Simulation summary

According to OFR2, MnRu3 (space group P63/mmc) has a formation energy per atom of 0.00 eV atom⁻¹.
According to r2SCAN+rVV10, ilmenite-type ZnMnO3 has a formation energy per atom of -1.95 eV atom⁻¹.
At the r²SCAN level, Cu4O(PO4)2 (space group P-1, No. 2) shows a formation energy per atom of -1.54 eV atom⁻¹.
According to r²SCAN, MgPt5 (space group Cmmm, No. 65) has a formation energy per atom of -0.44 eV atom⁻¹.
At the r2SCAN+rVV10 level, KGe2N3 (space group Cmc21, No. 36) shows a formation energy per atom of -0.34 eV atom⁻¹.
According to r²SCAN, Y2Fe2B2C (space group C2/m, No. 12) has a formation energy per atom of -0.39 eV atom⁻¹.
According to r2SCAN+rVV10, Th2S3 (space group C2/m, No. 12) has a formation energy per atom of -2.07 eV atom⁻¹. Experiment gives Th2S3 (Pnma) a formation enthalpy of -1082.7 kJ/mol, or -2.2443 eV/atom (298 K).
At the r2SCAN+rVV10 level, InSb2Se3 (space group C2/m, No. 12) shows a formation energy per atom of -0.23 eV atom⁻¹.
According to r²SCAN, Na2Rh12Ge7 (space group P-6) has a formation energy per atom of -0.50 eV atom⁻¹.
At the B3LYP level, Zn16O15Te (space group Cm) shows a formation energy per atom of -1.52 eV atom⁻¹.
According to HSEsol, MgCd2O3 (space group P-3m1, No. 164) has a formation energy per atom of -1.64 eV atom⁻¹.
According to r²SCAN, Y6Cu2Ag (space group Immm, No. 71) has a formation energy per atom of -0.15 eV atom⁻¹.
At the r²SCAN level, Ti16BC15 (space group Im-3m, No. 229) (no spin) shows a formation energy per atom of -0.94 eV atom⁻¹.
According to r2SCAN+rVV10, C5H8O4 (space group P21/c, No. 14) has a formation energy per atom of -0.53 eV atom⁻¹.
At the r²SCAN level, CaCu4P3 (space group P4/mmm, No. 123) shows a formation energy per atom of -0.47 eV atom⁻¹.
According to r2SCAN+rVV10, HgIn4Te3 (space group P2/c, No. 13) has a formation energy per atom of -0.29 eV atom⁻¹.
According to r²SCAN, ScPtP (space group Pnma, No. 62) has a formation energy per atom of -1.35 eV atom⁻¹.
According to r²SCAN, Bi15Sc16NbO48 (space group P1, No. 1) has a formation energy per atom of -2.56 eV atom⁻¹.
According to r²SCAN, ErAuAl4Si2 (space group R-3m) has a formation energy per atom of -0.44 eV atom⁻¹.
According to r²SCAN, Ca5Sn2 (space group Cccm, No. 66) has a formation energy per atom of -0.61 eV atom⁻¹.
At the r2SCAN+rVV10 level, KCuTe (space group P4/nmm, No. 129) shows a formation energy per atom of -0.62 eV atom⁻¹.
At the r²SCAN level, Al3Ti9N6H (space group P-31m) (no spin) shows a formation energy per atom of -1.43 eV atom⁻¹.
At the HSE06+D3 level, SrCu2GeS4 (space group I-42m, No. 121) shows a formation energy per atom of -0.94 eV atom⁻¹.
At the r2SCAN+rVV10 level, BaPb15Se16 (space group Im-3m) shows a formation energy per atom of -0.77 eV atom⁻¹.
According to r²SCAN, La3PdSb2 (space group Pnma) has a formation energy per atom of -1.21 eV atom⁻¹.
At the r2SCAN+rVV10 level, Y5BTe4 (space group I4/m, No. 87) shows a formation energy per atom of -1.38 eV atom⁻¹.
At the r2SCAN+rVV10 level, In2CrTe4 (space group P-3m1, No. 164) shows a formation energy per atom of -0.40 eV atom⁻¹.
According to r2SCAN+D4, ZnAs (space group Pbca, No. 61) has a formation energy per atom of -0.20 eV atom⁻¹.
According to r²SCAN, Lu4TiN5 (space group Immm, No. 71) has a formation energy per atom of -1.97 eV atom⁻¹.
According to r²SCAN, Mg3PdAl4(HPO4)4(PO4)4·8H2O (space group P1, No. 1) has a formation energy per atom of -2.03 eV atom⁻¹.
At the r2SCAN+rVV10 level, Au2TlSb2 (space group C2/m) shows a formation energy per atom of -0.07 eV atom⁻¹.
At the r²SCAN level, HoNiGa4 (space group Cmcm, No. 63) shows a formation energy per atom of -0.56 eV atom⁻¹.